{"compound": "aqueous [Mo(OH)3(H2O)3]⁺", "system": "distorted octahedral, triplet", "method": "ωB97M-V/SMD//B3LYP-D4 with no outer waters", "lowest Wiberg bond order from Mo to hydroxide": 0.77, "highest Wiberg bond order from Mo to hydroxide": 0.88, "lowest Wiberg bond order from Mo to water": 0.23, "highest Wiberg bond order from Mo to water": 0.35}